HgCd2BeTe4 (space group Pc) was studied in r2SCAN+rVV10, where its ρ equals 6.32 g/cm³, its energy relative to the most stable decomposition products equals 16 meV atom⁻¹ and its E_coh per atom equals 2.56 eV per atom.
BaYAgTe3 (space group Cmcm) was studied in r2SCAN+rVV10, where its ρ equals 6.19 g/cm³, its energy relative to the most stable decomposition products equals -32 meV atom⁻¹ and its E_coh per atom equals 4.37 eV per atom.